r2SCAN with half a core hole run on amorphous InGaZnO4 quenched at 3 K/ps, O atom (neighbours Zn at 2.06 Å (which has 4 O), In at 2.11 Å (6 O), In at 2.23 Å (6 O), In at 2.29 Å (6 O)), defect-free, quenched sample 8, 1 eV broadening, energy scale calibrated to ZnO's measured peak (remark: not checked against measurements; a learned potential made the glass) finished: peak absorption cross section at the oxygen K edge (1st peak out of 2) = 1.17 Mb, peak absorption cross section at the oxygen K edge (2nd peak out of 2) = 0.92 Mb
r2SCAN with half a core hole run on amorphous phase of In-Ga-Zn-O with 1:4:1 cation stoichiometry, O atom (neighbours Ga at 1.91 Å (which has 5 O), Zn at 2.12 Å (4 O), In at 2.12 Å (5 O), In at 2.37 Å (6 O); 2.41 Å from the defect) at an O vacancy (charge +2; the missing O was bonded to 2 Ga and 1 Zn; nearest metals Ga at 1.9 Å, Zn at 2.1 Å, Ga at 2.6 Å, Ga at 3.4 Å and Ga at 3.4 Å), 1 eV broadening, energy scale calibrated to ZnO's measured peak (remark: not checked against measurements; a learned potential made the glass; includes a lasting rearrangement of the glass) finished: peak absorption cross section at the oxygen K edge (1st peak out of 3) = 1.11 Mb, peak absorption cross section at the oxygen K edge (2nd peak out of 3) = 1.01 Mb, photoabsorption cross-section σ at the 3rd of 3 O K-edge peaks = 0.58 Mb